First-principles data

With r²SCAN+rVV10, we obtain for the band of the C-C stretch of CH bonded to two C and Hf (mixed with the bend of CH bonded to two C and Hf; C-C stretch of CH3 bonded to C; the highest in wavenumber of 3 such; 2 modes per cell) at the reacting site after the step O-H* + Hf(MeCp)2Me(OMe) → O-Hf(MeCp)2Me* + MeOH on α-cristobalite SiO2(101) with 4.9 single silanols per nm² (1.6 nm² cell) (remark: such values missed their lab check in r2SCAN+rVV10; the product may have lower forms) a mean harmonic wavenumber weighted by IR intensity of 1520 cm-1 and a harmonic vibrational frequency upon H-to-D isotopic substitution of 1476 cm-1.